Simulation summary

Q: What does PBE+D3(BJ) give for a substitutional Sb impurity at the Se site (SbSe) (site 1 of 2) in Ga4TeSe2S [P3m1] (1 in 8)?
A: The substitution energy E_sub is 1.87 eV.

Q: What does DFT-LDA give for a substitutional Sb impurity at the Ge site (SbGe) (site 3 of 4) in SiGe [Pmm2] (1 in 12)?
A: The substitution energy E_sub is 0.89 eV.